First-principles data

We ran TASK on a Ge dangling bond (backed by two Ge and one Si) with added OH near the interface of SiO2 on relaxed Si0.25Ge0.75(001) (within Si₀.₂₅Ge₀.₇₅, 0.5 Å from interface no. 2) (remark: one site in one model; shallow levels aren't counted; a lower structure may be missing) and found that its stable charge across the gap of Si0.25Ge0.75 is 0.00 e.